When a near-interface indium vacancy in the Al2O3/As-terminated In0.5Ga0.5As(001) stack (2.3 Å into the In0.5Ga0.5As from interface 2, the lower As-terminated (001) face of In0.5Ga0.5As against Al2O3, at a site bonded to 4 As) is calculated with r2SCAN meta-GGA (remark: one site in one model; one charge is only metastable; includes a wider rearrangement of the stack; the same calculation in HSE06 missed its lab check), the (-2/-3) charge transition level above the VBM of In0.5Ga0.5As is 0.96 eV.